Calculated properties

Q: What does r2SCAN give for cubic Hf2PdAg [Fm-3m] (remark: doubtful)?
A: The cell volume per atom is 18.8 Å³/atom.

Task: estimate the r2SCAN result for KInCl3 [R3] (+1% biaxial strain in the (0001) plane, other dimensions held).
Answer: calculated band-gap energy 2.60 eV